Simulation summary

Task: estimate the r2SCAN+rVV10 result for the reaction OH* + HCOOH → O2CH* + H2O on amorphous Al$_2$O$_3$ surface bearing 7.2 OH groups per nm² (1.11 nm² cell) (remark: this method missed its lab check on barriers; one patch of a glass that a learned potential made; the slab has a lower form).
Answer: energy of the transition state with respect to the separated reactants -1.19 eV and largest E$_a$ from a path minimum 0.24 eV

Task: estimate the DFT-r2SCAN result for the point defect Ir$_{i}$ in monoclinic HfO$_2$ (P2$_1$/c, no. 14) (net spin 1 μB at charge +4 and 0 μB at charge +3) (remark: an unsure charge correction; the host also self-traps holes; such barriers missed their lab check, and real ones can be far lower).
Answer: classical barrier to hole trapping by the defect in charge state +3, from configuration-coordinate curves 0.08 eV and activation barrier for capture of a hole at charge +3, Marcus model 0.08 eV

Q: What does DLPNO-CCSD(T)/CBS//B3LYP-D4 plus ωB97M-V/SMD solvation give for the reaction of H$_3$PO$_4$ with Mo(O)$_2$(OH)(OMo(O)$_2$(OH)) in aqueous solution to form P(O)(OH)$_2$(OMo(O)$_2$(OH)) and Mo(O)$_2$(OH)$_2$ (undissociated molecules at 1 mol/L in pure water, no explicit solvent) (remark: checked against only a few measurements)?
A: The ΔG$_{rxn}$ at 25 °C is 18.6 kJ mol⁻¹.

Q: What does DFT-HSE06 give for the point defect Cu$_{Ga}$ in β-Ga$_2$O$_3$ (charge +1, spin 3/2, on the Ga site with 6 O at a mean 2.00 Å, about Cs symmetry, nucleus: Ga with 4 O at 1.81 to 1.93 Å, 3.48 Å from the atom with the most spin, mean of 2 alike) (remark: the isotropic part lacks core polarization)?
A: The Fermi contact term for ⁶⁹Ga is -19.5 MHz and the anisotropic part (A∥ − a$_{iso}$)/2 of the ⁶⁹Ga hyperfine interaction is 0.26 MHz.

Task: estimate the DFT-r2SCAN result for Mo (Im$\bar{3}$m, no. 229) (under a constant hydrostatic pressure of 4 GPa, in tension along [111], other stresses relaxed, stress and strain counted from the hydrostatic state).
Answer: ΔH at tensile strain ε = 1% 1.3 meV/atom, ΔH at tensile strain ε = 2.5% 8.0 meV/atom, ΔH at tensile strain ε = 5% 30.3 meV/atom, ΔH at tensile strain ε = 7.5% 64.1 meV/atom, ΔH at tensile strain ε = 10% 107.1 meV/atom and ΔH at tensile strain ε = 12.5% 156.5 meV/atom

Q: What does scalar-relativistic r2SCAN give for the Mn + Rh system (two neutral atoms in free space) (lowest electronic state found)?
A: The energy of the highest occupied orbital at an internuclear distance of 2 Å is -4.26 eV.

Q: What does DFT-r2SCAN give for N in an interstitial site of the Σ3 (111)[1$\bar{1}$0] symmetrical tilt boundary in CsCl-structured RhAl (one solute atom per 0.61 nm²) (remark: not checked against measurements)?
A: The E$_{seg}$,min (bulk interstitial reference in RhAl, negative = bound) is -1.28 eV.

Q: What does DFT-PBEsol give for Ge (Fd$\bar{3}$m, no. 227) (under a constant hydrostatic tension of 2 GPa, in tension along [111], other stresses relaxed, stress and strain counted from the hydrostatic state)?
A: The tensile stress (true) at 15% extension is 11.4 GPa, the tensile stress (true) at 17.5% extension is 11.6 GPa and the tensile stress (true) at 20% extension is 11.2 GPa.

Task: estimate the DFT-HSE06 result for the point defect F$_{C}$ in 4H-SiC (4H polytype, charge 0, spin 1/2, on the quasi-cubic site of C, about Cs symmetry, nucleus: Si with 4 C at 1.88 to 1.89 Å, 2.87 Å from the atom with the most spin, mean of 2 alike) (remark: the isotropic part lacks core polarization).
Answer: ²⁹Si principal hyperfine coupling constant (smallest in magnitude) -18.6 MHz, median-magnitude eigenvalue of A(²⁹Si) -19.0 MHz and largest-magnitude principal value of the ²⁹Si hyperfine tensor -21.1 MHz

Task: estimate the transition-state theory on RPBE//r2SCAN+rVV10 result for the reaction Si3H8(g) → Si2H5* + SiH3* (dissociative adsorption) at the two atoms of one dimer (bare Ge and bare Ge) on otherwise H-covered Si(001) with a (2×1) reconstruction (2.36 nm² cell) (remark: r2SCAN+rVV10 missed its lab check on barriers).
Answer: log10 of the reaction rate per free site in s⁻¹ from the gas at 1 Torr and 400 °C -8.0, log10 of the reaction rate per free site in s⁻¹ from the gas at 1 Torr and 600 °C -6.1, log10 of the reaction rate per free site in s⁻¹ from the gas at 1 Torr and 800 °C -4.8 and log10 of the reaction rate per free site in s⁻¹ from the gas at 1 Torr and 1000 °C -4.0

Q: What does LAK on r2SCAN geometries give for an O atom (bonded to 1 Ga and 3 Zn at 1.86 to 2.08 Å) in amorphous InGaZnO$_4$ with a low mass density of 5.53 g cm⁻³ (defect-free, quenched sample 5) (remark: such values missed their lab check; a learned potential made the glass; the sign means little, as η is near 1)?
A: The ¹⁷O QCC (C_Q) is 2.29 MHz.

Q: What does LAK + Boltzmann transport with a constant mean free path give for alpha-TiAu (r2SCAN structure) (remark: the same calculation in r2SCAN missed its lab check; so anisotropic that a polycrystal's value can lie far from the mean)?
A: The effective carrier density derived from the magnitude of the averaged Hall coefficient at 295 K is 5.94 ×10²² cm⁻³ and the Hall mobility per nm of mean free path at 295 K is 0.755 cm² V⁻¹ s⁻¹.

Task: estimate the DFT-r2SCAN result for heavily iodine-doped ZnO (P63mc, 2.78% of the oxygen replaced, 1.2×10²¹ dopant atoms/cm³) (periodic array of neutral dopants, at the undoped r2SCAN lattice) (remark: not checked against measurements).
Answer: average relative lattice constant change expected on relaxing the supercell 0.945 %, relative c-axis expansion expected on cell optimization 1.031 %, lattice strain perpendicular to the c axis upon cell relaxation 0.902 %, doping-induced linear strain coefficient β (ε = βN) 8.04 Å³ and computed band gap change due to dopant-induced lattice strain alone -0.044 eV

Q: What does rev-vdW-DF2 give for the Co(CO)$_2$* fragmentation step giving Co(CO)* + CO* on an Co(0001) slab?
A: The Co-O bond length in the transition state (breaking bond) is 3.15 Å, the imaginary frequency of the transition state (magnitude, rigid slab) is 31 cm⁻¹, the Bader charge on the adsorbate in the transition state (net) is -0.72 e and the zero-point energy correction to the forward activation energy is -0.04 eV.

Task: estimate the transition-state theory on rev-vdW-DF2//r2SCAN+rVV10 result for the etch step (*O)GeF3 + HCl(g) → *OH + GeClF3(g) (HCl breaking the last Ge-O back bond; once the site has reacted with 2 HF; Ge in place of the reacting Si atom; the site also has a dative bond to *OH) on α-cristobalite SiO$_2$(101) at a single-silanol coverage of 4.9 groups/nm² (1.63 nm² cell) (remark: r2SCAN+rVV10 missed its lab check on barriers).
Answer: log10 of the reaction rate per free site in s⁻¹ from the gas phase at 1 Torr and 25 °C -6.7, log10 of the reaction rate per free site in s⁻¹ from the gas phase at 1 Torr and 250 °C -2.7, log10 of the reaction rate per free site in s⁻¹ from the gas phase at 1 Torr and 600 °C -0.5, log10 of the rate constant in s⁻¹ for passage from the adsorbed state through the TS at 25 °C -2.5, log10 of the rate constant in s⁻¹ for passage from the adsorbed state through the TS at 250 °C 3.7 and log10 of the rate constant in s⁻¹ for passage from the adsorbed state through the TS at 600 °C 7.0

Q: What does PW6B95-D3(BJ)//ωB97X-D3(BJ) give for the bimolecular oxidative-addition reaction between RhCl(PF3)(g) and SiH2Cl2(g) producing RhH(SiHCl2)Cl(PF3)(g) (remark: the same calculation in ωB97M-V missed its lab check on transition metals' reaction enthalpies)?
A: The enthalpy change of the reaction at 298 K is -185.7 kJ mol⁻¹.

Task: estimate the DFT-r2SCAN result for In2O3 (Ia-3) with La on 3.12% of the In sites (9.5×10²⁰ cm⁻³) (periodic array of neutral dopants, site beside 6 O, at the undoped r2SCAN lattice, site symmetry 2, no spin-orbit coupling) (remark: not checked against measurements; another form is close in energy, and other methods may prefer it).
Answer: Ω$_{cell}$ × rms electron–dopant matrix element M$_{kk}$′ for k and k′ 0.62 Å⁻¹ apart at 1.21 eV from the band edge 52 eV Å³

Q: What does r2SCAN+rVV10 give for the reaction H2(g) + F* → H* + HF(g) (exchange with a surface group; the two bonds swap partners) at a surface Si atom on F-passivated Si(001)-(2×1) (2.36 nm² cell) (remark: not checked against measurements)?
A: The E$_{ads}$ of the unreacted molecule (negative = bound) is -0.07 eV, the ΔE$_{rxn}$ from the separated reactants to the separated products is 0.93 eV, the energy of the adsorbed products relative to the separated reactants, before desorption is 0.54 eV and the desorption energy of the volatile product is 0.40 eV.

Q: What does RPBE give for a tungsten adatom on copper (100) (remark: the same calculation in r2SCAN+rVV10 missed its lab check on metal adatoms; functionals disagree on its spin)?
A: The E$_{ads}$ (vs. isolated atom, negative = bound) is -2.975 eV.

Task: estimate the TASK on r2SCAN geometries result for SiGe (F-43m) with B on 6.25% of the Si sites (1.5×10²¹ cm⁻³) (ordered alloy, periodic array of neutral dopants, at the undoped r2SCAN lattice, no spin-orbit coupling) (remark: not checked against measurements).
Answer: shift of the valence band maximum on doping, referenced to the host atomic cores 0.152 eV, Bloch spectral weight of the VB edge 99 %, B share of the VB edge 3.3 %, doping-induced conduction band edge shift (aligned at the host cores) 0.122 eV, conduction-band-edge spectral weight after doping 99 % and B character of the CBM 1.5 %

Task: estimate the DFT-r2SCAN result for tetragonal (P42/nmc) ZrO2 with Ce on 6.25% of the cation sites (clamped to the polar phase's (111) plane at -3% biaxial strain, in its own lowest orientation, one quasi-random Zr30Ce2O64 cell) (remark: the same calculation in r2SCAN+rVV10 missed its lab check; the tetragonal cell is distorted, and is tetragonal only on average).
Answer: energy relative to the polar orthorhombic Pca2_1 film -42.7 meV per formula unit

Task: estimate the HISS result for an O vacancy with added 2 F near the interface of SiO2 on the polar faces of 4H-SiC (0.9 Å into the amorphous SiO2 from interface 1, the Si face, (0001), of 4H-SiC against SiO2) (remark: one site in one model; shallow levels aren't counted).
Answer: charge state stable throughout the bandgap of 4H-SiC 0.00 e

Q: What does ωB97X-D3(BJ) give for gaseous AsO(OH)⁻ (doublet, anion of: hydroxooxoarsenic)?
A: The vibrational wavenumber in the harmonic approximation (mode 1 out of 6, lowest first) is 274 cm⁻¹, the vibrational wavenumber in the harmonic approximation (mode 2 out of 6, lowest first) is 320 cm⁻¹, the vibrational wavenumber in the harmonic approximation (mode 3 out of 6, lowest first) is 556 cm⁻¹, the vibrational wavenumber in the harmonic approximation (mode 4 out of 6, lowest first) is 885 cm⁻¹, the vibrational wavenumber in the harmonic approximation (mode 5 out of 6, lowest first) is 961 cm⁻¹ and the vibrational wavenumber in the harmonic approximation (mode 6 out of 6, lowest first) is 3820 cm⁻¹.

Q: What does transition-state theory on ωB97M(2)//PBE0-D3(BJ) give for the gas-phase reaction Si(NMe2)3(OMe) → SiH(NMe2)3 + HCHO (remark: not checked against measurements)?
A: The log10 of the high-pressure-limit unimolecular rate constant k∞ in s⁻¹ at 200 °C is -22.4, the log10 of the high-pressure-limit unimolecular rate constant k∞ in s⁻¹ at 300 °C is -16.3 and the log10 of the high-pressure-limit unimolecular rate constant k∞ in s⁻¹ at 400 °C is -12.0.

Q: What does B2GP-PLYP-D3(BJ)//ωB97X-D3(BJ) give for gaseous Cl2O (name: dichlorine monoxide)?
A: The adiabatic ionization potential is 10.76 eV.

Q: What does RPBE on rescaled rev-vdW-DF2 geometries give for one C atom filling a monovacancy 3.0 Å beneath the Ru(10$\bar{1}$0) surface (C relaxes off the site) (remark: the same calculation in rev-vdW-DF2 missed its lab check on pure metals)?
A: The ΔE$_f$(C_Ru) vs. CH$_4$(g) − 2 H$_2$(g) and solid Ru is 4.54 eV and the segregation energy ΔE$_{seg}$ referenced to a like site 4.6 Å beneath the surface (negative values favour this site) is -0.14 eV.

Task: estimate the LDA on rescaled PBEsol geometries result for the (3 2 -1) surface of MoSi$_2$ (C11b structure, unreconstructed, vicinal to (110), second lowest-energy edge termination in PBEsol at midway chemical potentials, whose least coordinated atom is Si with 5 neighbours, with 1 more Si atom per period than the crystal and its terraces would have) (remark: not checked against measurements).
Answer: E$_{vac}$ − E$_F$ 4.88 eV

Task: estimate the HSE06 on r2SCAN geometries result for a Zn atom (bonded to 4 O; 2.95 Å from the defect) at an O vacancy holding two H (charge 0; as two H on metals; the missing O was bonded to 3 In and 1 Zn; nearest metals Zn at 1.9 Å, In at 2.1 Å, In at 2.2 Å, In at 2.7 Å and Zn at 3.2 Å) in amorphous indium zinc oxide with an atomic In:Zn ratio of 1:1 (remark: such values missed their lab check; a learned potential made the glass).
Answer: C_Q(⁶⁷Zn) 11.0 MHz

Q: What does rev-vdW-DF2 on r2SCAN+rVV10 geometries give for the reaction Si-O + NH3 → Si-NH2 + H-O of one molecule with one Si-O bond in porous organosilicate glass (SiCOH) with a CH3:Si ratio of 2:3 (Si$_{27}$C$_{18}$O$_{45}$H$_{54}$ model) (at one 1.63 Å bond picked as typical, with the attacked Si bonded to 4 O, and the leaving O to 2 Si at an angle of 137° to the bond) (remark: the same calculation in r2SCAN+rVV10 missed its lab check on reaction energies; the glass is a bond-switching model)?
A: The ΔE$_r$ with respect to the isolated gas molecule and the empty glass host (exothermic if < 0) is 0.40 eV.

Task: estimate the HSE06 on r2SCAN geometries result for Li on Cd's site at the coherent twin boundary on (111) in CdTe (F$\bar{4}$3m, no. 216) (a rotation twin, charge -1) (remark: not checked against measurements).
Answer: dopant segregation energy at the site closest to the fault plane, taken from the side of the polar fault with the lower dopant energy, negative values meaning segregation is favored 0.004 eV and minimum segregation energy over sites near the planar fault, for the side of the polar fault on which the defect has the lower energy, negative if bound to the fault -0.001 eV

Q: What does scalar-relativistic ωB97M-V give for the P + Ti system (two neutral atoms in free space) (lowest electronic state found, relative to the separate atoms) (remark: not checked against measurements)?
A: The pair interaction energy at an interatomic distance of 0.45 Å is 982.4 eV, the pair interaction energy at an interatomic distance of 0.5 Å is 734.6 eV, the pair interaction energy at an interatomic distance of 0.6 Å is 441.9 eV, the pair interaction energy at an interatomic distance of 0.7 Å is 284.9 eV, the pair interaction energy at an interatomic distance of 0.8 Å is 184.4 eV and the pair interaction energy at an interatomic distance of 0.9 Å is 114.1 eV.

Q: What does r2SCAN-D4//PBE0-D3(BJ) give for the gas-phase reaction BMe2(tBu) → BHMe2 + Me2C=CH2 (remark: the same calculation in ωB97M-V missed its lab check)?
A: The enthalpy of activation, ΔH‡, at T = 298 K for one step is 123.8 kJ mol⁻¹.